Simulation summary

crystal, case, functional, remark, shortest distance from the molecule's H to the surface's O [Å]
"methylated amorphous SiO2 (a model of SiOCH), with 2.8 Si-CH3 and 1.4 OH per nm², carrying the product of Mo(CO)6 → Mo(CO)5* + CO", "H2 adsorbed, 1.45 nm² surface unit cell", r2SCAN+rVV10, one patch of a glass that a learned potential made; the slab may have a lower form, 2.57